We ran DFT (r2SCAN) on an O atom (bonded to 1 In and 3 Zn; 3.04 Å from the defect) at an O vacancy holding one H (charge -1; as H on metal; the missing O was bonded to 4 Zn; nearest metals Zn at 1.1 Å, Zn at 1.6 Å, Zn at 2.2 Å, Zn at 3.2 Å and Zn at 3.3 Å) in amorphous phase of In-Ga-Zn-O with 1:1:4 cation stoichiometry (remark: such values missed their lab check; a learned potential made the glass; metals trap two of the electrons, and in HSE06 such forms are almost never as stable as charge +1; includes a lasting rearrangement of the glass) and found that its electric quadrupole coupling constant C_Q of the O-17 nucleus is 2.63 MHz and its EFG tensor asymmetry is 0.87.
We ran LAK on r2SCAN geometries on an O atom (bonded to 1 In and 2 Zn; 3.69 Å from the defect) at an O vacancy holding one H (charge -1; as H on metal; the missing O was bonded to 3 In; nearest metals In at 1.7 Å, In at 2.1 Å, In at 2.3 Å, Ga at 3.0 Å and Zn at 3.1 Å) in amorphous phase of In-Ga-Zn-O with 4:2:3 cation stoichiometry (remark: such values missed their lab check; a learned potential made the glass; it may ionize in a larger cell; metals trap two of the electrons, and in HSE06 such forms are almost never as stable as charge +1) and found that its electric quadrupole coupling constant C_Q of the O-17 nucleus is 4.35 MHz.
We ran LAK on r2SCAN geometries on an O atom (bonded to 1 In, 1 Ga and 2 Zn; 3.14 Å from the defect) at interstitial H (charge -1; as a hydroxyl; nearest metals Ga at 2.5 Å, Ga at 2.6 Å, Ga at 2.6 Å, Ga at 2.6 Å and In at 2.6 Å) in amorphous phase of In-Ga-Zn-O with 1:2:1 cation stoichiometry (remark: such values missed their lab check; a learned potential made the glass; metals trap two of the electrons, and in HSE06 such forms are almost never as stable as charge +1) and found that its electric quadrupole coupling constant C_Q of the O-17 nucleus is -2.27 MHz.
When an O atom (bonded to 2 In and 1 Ga; 3.33 Å from the defect) at an O vacancy (charge 0; the missing O was bonded to 2 In and 1 Ga; nearest metals Ga at 1.7 Å, In at 1.9 Å, In at 2.0 Å, Ga at 3.7 Å and In at 3.7 Å) in non-crystalline In-Ga oxide of metal composition In:Ga = 1:1 is calculated with HSE06 on r2SCAN geometries (remark: such values missed their lab check; a learned potential made the glass; the structure isn't a minimum in HSE06), the electric quadrupole coupling constant C_Q of the O-17 nucleus is 4.09 MHz.